First-principles data

[PBE] SiC in I-4m2, Sb substituting for Si, 1-in-16 doping, with +0.5% equibiaxial strain parallel to (001): lattice constant a = 3.112 Å, lattice constant c = 4.454 Å, mean distance from the doped site to its 4 nearest neighbours = 2.084 Å, change in volume per atom = 1.673 %